MgVBe2 (Pmm2) by r2SCAN meta-GGA → ρ_calc 2.99 g/cc, decomposition energy (negative if stable) 49 meV atom⁻¹, cohesive energy per atom 3.63 eV atom⁻¹, total density of states (TDOS) at EF 0.43 per eV per atom
La₄NiSb₅ (P4̄m2) by r²SCAN+rVV10 → V/N 30.4 Å3/atom
NaMg₄ (Pbcm) by r2SCAN meta-GGA → ρ_calc 1.56 g/cc, cohesive energy per atom 1.57 eV atom⁻¹, total density of states (TDOS) at EF 0.39 per eV per atom
In₂SiSe₅ (Cmc2₁) by r²SCAN+rVV10 → E_form -0.59 eV atom⁻¹
CoNi₄ (R3̄m) by r2SCAN meta-GGA → net magnetic moment μ 0.96 Bohr magnetons per atom
VPdAu (Imm2) by r2SCAN meta-GGA → decomposition energy (negative if stable) -13 meV atom⁻¹
Mn₂CuGa (P4/mmm) by r2SCAN meta-GGA → ρ_calc 7.37 g/cc, total density of states (TDOS) at EF 0.408 per eV per atom
Ag₂CuSO₃F₄ (P1), start: HSE06 by G0W0@HSE06 → QP energy gap Eg from HSE06-based G0W0 5.46 eV, G0W0/HSE06 lowest spin-allowed direct bandgap 5.66 eV, energy separation between spin-up and spin-down conduction band minima from one-shot GW on HSE06 0.00 eV, energy separation between spin-up and spin-down valence band maxima from one-shot GW on HSE06 0.23 eV